Computed values

We ran mBEEF on a neutral As antisite on the Pt site in AsMgPt [F-43m, #216] (48-atom cell, chemical potentials of the pure elements) (remark: doubtful: it includes the strain energy of another functional's geometry) and found that its defect formation energy is 1.2 eV.
We ran DFT (PBEsol) on a neutral Sc-site vacancy in MgScZn3 [P2_1/m, #11] (40-atom cell, chemical potentials of the pure elements) and found that its defect formation energy is 2.6 eV.
When a neutral Cu-on-Pd antisite (site 3 of 5) in TaPd14Cu [P4/mmm] (32-atom cell, from the pure elements) is calculated with r²SCAN+SOC (remark: doubtful: it includes the strain energy of another functional's geometry), the defect formation energy is 0.0 eV.
We ran r²SCAN+rVV10 on a neutral Al-site vacancy (site 2 of 2) in Al3NbRu6Ti2 [C2/m, #12] (24-atom cell, chemical potentials of the pure elements) (remark: doubtful: it includes the strain energy of another functional's geometry) and found that its defect formation energy is 5.4 eV.
We ran HSE06 hybrid DFT on a neutral Al-site vacancy (8-fold site) in Al3Co2Ru [P4/mmm, #123] (24-atom cell, chemical potentials of the pure elements) (remark: doubtful: it includes the strain energy of another functional's geometry) and found that its defect formation energy is 4.7 eV.
When a neutral Ga-on-In antisite (site 1 of 4) in In4Ga2N5As [P1] (24-atom cell, from the pure elements) is calculated with rev-vdW-DF2 (remark: doubtful: it includes the strain energy of another functional's geometry), the defect formation energy is -1.1 eV.
We ran r2SCAN meta-GGA on a neutral Nb-site vacancy in BNbPt [Cmcm, #63] (30-atom cell, chemical potentials of the pure elements) and found that its defect formation energy is 4.0 eV.
We ran r2SCAN meta-GGA on a neutral Zn-site vacancy (site 5 of 5) in BeCd2Te8Zn5 [R3m, #160] (48-atom cell, chemical potentials of the pure elements) and found that its defect formation energy is 2.6 eV.
When a neutral Cs-site vacancy in CsCuLa2Se4 [Cmcm, #63] (32-atom cell, chemical potentials of the pure elements) is calculated with DFT (PBEsol), the defect formation energy is 3.2 eV.
When the neutral La self-interstitial in LaLu3O9Y2 [Cm, #8] (30-atom cell, chemical potentials of the pure elements) is calculated with r²SCAN+D3(BJ)-ATM+SOC (remark: doubtful: it includes the strain energy of another functional's geometry), the defect formation energy is 6.5 eV.
We ran MACE-MPA-0 (machine-learned potential) on a neutral In antisite on the Sc site (site 3 of 3) in Ga2InN6Sc3 [Amm2, #38] (24-atom cell, chemical potentials of the pure elements) and found that its defect formation energy is 4.3 eV.
When a neutral Se-on-S antisite in Ge4SSe3 [Pc] (32-atom cell, from the pure elements) is calculated with HSE06 hybrid DFT (remark: doubtful: it includes the strain energy of another functional's geometry), the defect formation energy is 0.1 eV.
We ran r2SCAN meta-GGA on a neutral Al antisite on the Ru site in AlMnNiRu [F-43m, #216] (32-atom cell, chemical potentials of the pure elements) and found that its defect formation energy is 0.4 eV.
When the neutral In self-interstitial in AgIn3IrPtY3 [P3, #143] (27-atom cell, chemical potentials of the pure elements) is calculated with r²SCAN+SOC (remark: doubtful: it includes the strain energy of another functional's geometry), the defect formation energy is 2.2 eV.
When a neutral Ga antisite on the Sb site (site 6 of 6) in Al3As2Ga5Sb6 [Pm, #6] (32-atom cell, chemical potentials of the pure elements) is calculated with GAM (remark: doubtful), the defect formation energy is 1.1 eV.
When a neutral B interstitial defect in AgCa3Mg2 [C2/m, #12] (36-atom cell, chemical potentials of the pure elements) is calculated with DFT (PBEsol), the defect formation energy is 1.3 eV.
When a neutral Se-site vacancy in Pb4S3Se [Fmm2, #42] (32-atom cell, chemical potentials of the pure elements) is calculated with SevenNet-l3i5 (machine-learned potential), the defect formation energy is 1.8 eV.
We ran r²SCAN+SOC on a neutral C-site vacancy (site 6 of 6) in C6MoSi2W3 [P3m1, #156] (48-atom cell, chemical potentials of the pure elements) (remark: doubtful: it includes the strain energy of another functional's geometry) and found that its defect formation energy is 0.3 eV.
When a neutral Se antisite on the Te site in SSe4TeZr3 [P3m1, #156] (36-atom cell, chemical potentials of the pure elements) is calculated with r²SCAN+D3(BJ), the defect formation energy is -0.8 eV.
We ran MACE-MPA-0 (machine-learned potential) on a neutral B-on-Ni antisite in Mg2Ni3B [R-3m] (24-atom cell, from the pure elements) and found that its defect formation energy is 1.0 eV.
When a neutral Ge vacancy (next to 2 Ge, 1 Mo and 5 Pt) in MoPt2SiGe2 [Pmc21] (24-atom cell, from the pure elements) is calculated with r2SCAN meta-GGA, the defect formation energy is 2.1 eV.
When a neutral Te-site vacancy (site 2 of 2) in BiCu2LaO2Te2 [P4mm, #99] (32-atom cell, chemical potentials of the pure elements) is calculated with MACE-MPA-0 (machine-learned potential), the defect formation energy is 2.4 eV.
When a neutral Ag-site vacancy (next to 11 Ag and 1 Pd) in Ag8Pd [I4/mmm, #139] (supercell of 27 atoms, under palladium-rich conditions) is calculated with DFT (PBEsol), the defect formation energy is 1.1 eV.
When a neutral Cu-site vacancy (site 3 of 3) in Cu6LaNi6 [C2/m, #12] (26-atom cell, chemical potentials of the pure elements) is calculated with DFT (PBEsol), the defect formation energy is 1.2 eV.